When BeGeN$_{2}$ (I$\bar{4}$2d) (+1.6% biaxial strain parallel to (001)) is calculated with PBEsol on HSE06 bands with spin–orbit coupling, the direction-averaged μ$_{e}$ at room temperature is 705.5 cm²/(V s), the electron mobility at room temperature averaged over directions in the strained plane is 864.8 cm²/(V s), the electron drift mobility at room temperature, perpendicular to the strain plane is 386.8 cm²/(V s), the μ$_{h}$ (300 K, directional average) is 116.2 cm²/(V s), the average hole mobility in the strained plane at room temperature is 111.3 cm²/(V s) and the hole mobility μ$_{h}$ normal to the plane of strain at room temperature is 126.1 cm²/(V s).

When BaHfN$_{2}$ (I$\bar{4}$2d) is calculated with PBEsol on HSE06 bands with spin–orbit coupling, the direction-averaged μ$_{e}$ at room temperature is 99.75 cm²/(V s), the electron mobility perpendicular to the c axis at room temperature is 101.8 cm²/(V s) and the c-axis electron mobility at room temperature is 95.61 cm²/(V s).